First-principles data

Task: estimate the PBEsol+SOC result for Zn2CuV (P4/mmm) (remark: not the ground state).
Answer: density of electronic states g(E) within roughly 0.2 eV on either side of the Fermi level 0.797 states/eV per atom, maximum spin magnetic moment on a single atom 0.875 μ_B and maximum absolute local orbital moment 0.010 μ_B